We ran hybrid DFT (HSE06) on barium bismuth oxide (Ba₂Bi₂O₅) (P2₁/c) and found that its calculated direct band gap is 3.016 eV and its optical transition energy (median) is 7.404 eV. We ran r2SCAN+D3(BJ) on In3GaAs4 (I4/mmm) (at 1.5 GPa) and found that its DOS within ~0.2 eV of E_F is 0.524 states/eV per atom. We ran DFT (PBEsol) on Ti₃Sn intermetallic (Pm3̄m) and found that its DOS within ~0.2 eV of E_F is 1.459 states/eV per atom, its average v_F is 2.012 10⁵ m/s, its G_VRH is 37.07 GPa, its Young's modulus (Voigt–Reuss–Hill average) is 101.1 GPa, its C11 is 133.1 GPa and its C12 is 118.9 GPa. We ran DFT-LDA on cesium copper carbide (CsCuC₂) (P4/mmm) (remark: doubtful: it includes the strain energy of another functional's geometry) and found that its formation energy from the elements is 0.44 eV/atom. When CsRbAg2SSe (Amm2) is calculated with DFT (r2SCAN), the formation energy from the elements is -0.80 eV/atom. We ran DFT (PBEsol) on Sr₂Cu₂HgO₂Se₂ (I4/mmm) and found that its formation energy from the elements is -1.14 eV/atom. We ran SCAN+rVV10 on RhIn₂ intermetallic (I4/mcm) and found that its calculated VBM–CBM gap is 0.00 eV. We ran r2SCAN+D3(BJ) on zirconium aluminum gallium phosphide (Zr₆AlGaP) (P6̄) and found that its calculated VBM–CBM gap is 0.00 eV. We ran DFT (PBEsol) on Ru₅Rh intermetallic (C2/m) and found that its cell volume per atom is 13.3 Å³ per atom. When tetragonal dimolybdenum nitride (under uniaxial strain of +0.8% in the [110] direction) is calculated with DFT (r2SCAN), the reflectance at 589 nm is 56.96 %, the n(589 nm) is 4.450, the imaginary refractive index (589 nm) is 3.413, the n(193 nm) is 1.565 and the imaginary refractive index (193 nm) is 2.509. We ran DFT (r2SCAN) on magnesium scandium oxide (Mg₂Sc₆O) (Fm3̄m) (at p = 6 GPa) and found that its cell volume per atom is 19.3 Å³ per atom. When Al₆Te₂Se₃S (P3m1) (+1% (0001) biaxial strain) is calculated with HSE06+D3, the strain perpendicular to the (0001) plane is -0.577 %. We ran r2SCAN+D3(BJ) on C₁₀H₄P₂S₂ (P2₁/c) and found that its cell volume per atom is 14.7 Å³ per atom. We ran DFT (PBEsol) on ytterbium mercury phosphide (YbHg₂P₂) (P3̄m1) (remark: doubtful: the average over energy may be far from the value at the Fermi level itself, and can even change the other way) and found that its DOS within ~0.2 eV of E_F is 0.520 states/eV per atom. We ran PET-OMat-S (machine-learned potential) on Al₄GaNP₄ (Imm2) (under uniaxial strain of +2% in the [001] direction) and found that its strain-induced change in total energy is 2.090 meV/atom and its uniaxial tensile stress (negative in compression) is 1.838 GPa. We ran DFT (r2SCAN) on CrFePt₆ intermetallic (P4/mmm) (-1.6% (110) biaxial strain) and found that its DOS within ~0.2 eV of E_F is 0.958 states/eV per atom, its spin polarisation near the Fermi level is 34.84 %, its highest spin moment of any atom is 3.535 Bohr magnetons, its strain-induced change in total energy is 7.267 meV/atom and its mean in-plane stress σ_∥ (positive = tensile) is -5.342 GPa. When RbTlAg2Te2 (P-3m1) (P-3m1 order with 25% unlike pairs) is calculated with hybrid DFT (HSE06), the calculated VBM–CBM gap is 1.13 eV. When Na₂SnBrI₃ (I4mm) (at p = 3 GPa) is calculated with GW (G₀W₀@r2SCAN), the calculated direct band gap is 1.072 eV. When 3R-copper indium oxide is calculated with HLE16 (remark: doubtful), the orientationally averaged effective hole mass (harmonic average) is 3.586 m₀. When Pb₂CdSSe₂ (I4mm) (+1.6% (001) biaxial strain) is calculated with PET-MAD-S 1.6 (machine-learned potential), the cell volume per atom is 27.2 Å³ per atom. We ran r2SCAN+D3(BJ) on C₂H₄O₂SSe (Pc) (under uniaxial strain of -1% in the [010] direction) and found that its m_e* is 1.02 m₀. We ran r2SCAN+rVV10 on Mn16SiGe (C2/m) and found that its DOS within ~0.4 eV of E_F is 1.141 states/eV per atom. We ran HSE12 on Ga₄Al₃P₃As₄ (Imm2) and found that its calculated VBM–CBM gap is 2.24 eV. We ran MACE-MPA-0 (machine-learned potential) on Ti₂SSe₃ (P2₁/m) (remark: doubtful: it includes the strain energy of another functional's geometry) and found that its ΔE relative to the Pmm2 configuration is -3.743 meV/atom.